Computed values

Si0.5Ge0.5(100)-(2×1), with one H on each dimer atom, then modified (added O: 3.3 per nm²), recoil ejection of SiH from the surface, kick along the outward normal to the group SiH as a whole, which has 1 Si-Ge and 2 Si-O bonds to the surface and whose Si lies 1.36 Å below the highest atom, 1.22 nm² cell at 0 K, one trajectory after a recoil of 15.58 eV by r²SCAN molecular dynamics => maximum slab-atom displacement d_max as the SiH clears the surface 1.19 Å